DFT results

According to r2SCAN meta-GGA, spinel Mg₂VO₄ (spins alternating (001) planes) has a magnetic moment per atom of 0.00 Bohr magnetons per atom. At the optB86b-vdW level, V₂STe₂ (space group P6̄m2) (spins alternating (0001) planes) shows a magnetic moment per atom of 0.24 Bohr magnetons per atom. At the PBE+U level, RbMn₇O₁₂ (space group Im3̄) shows a magnetic moment per atom of 1.30 Bohr magnetons per atom. At the DFT (PBE) level, FePt₂Ni (space group P4/mmm) (at 3 GPa) shows a magnetic moment per atom of 1.18 Bohr magnetons per atom. At the r2SCAN meta-GGA level, NiAs-type MnSe (space group P63/mmc) (+3% biaxial strain in the (0001) plane, other dimensions held) shows a magnetic moment per atom of 0.00 Bohr magnetons per atom. At the DFT (PBE) level, KGdSeTe (space group R3m) shows a magnetic moment per atom of 1.75 Bohr magnetons per atom. At the DFT (PBEsol) level, Mn₃Fe₃SnGe (space group P6̄m2) (at 5 GPa) shows a magnetic moment per atom of 1.28 Bohr magnetons per atom. According to r2SCAN meta-GGA, Mn2SSe (space group P-6m2) (at 4 GPa) (remark: doubtful: it relaxed to a cell whose proportions differ from the given one's by over 8%) has a magnetic moment per atom of 2.48 Bohr magnetons per atom. At the PBE+U level, KCrGeO₄ (space group P2₁3) shows a magnetic moment per atom of 0.43 Bohr magnetons per atom. At the DFT-LDA level, CoPd2Ni3 (space group Amm2) (-3.6% biaxial strain in the (001) plane) shows a magnetic moment per atom of 0.71 Bohr magnetons per atom. According to PBE+U, Rb4CoO3 (space group P-1) has a magnetic moment per atom of 0.38 Bohr magnetons per atom. According to PBE+U, RbHgMnF₆ (space group Imma) has a magnetic moment per atom of 0.00 Bohr magnetons per atom. At the DFT (PBEsol) level, Cr3Fe3Ni2C2 (space group P-4m2) (+0.8% uniaxial strain along [110]) (remark: doubtful) shows a magnetic moment per atom of 0.57 Bohr magnetons per atom. At the r2SCAN+rVV10 level, NaMnO2 (space group P-1) (-3% biaxial strain in the (001) plane) shows a magnetic moment per atom of 0.00 Bohr magnetons per atom. According to r2SCAN meta-GGA, sigma-Ni₂P₂O₇ has a magnetic moment per atom of 0.00 Bohr magnetons per atom. At the LAK level, MnPdPtNi (space group Pmmm) (at 8 GPa) shows a magnetic moment per atom of 1.33 Bohr magnetons per atom.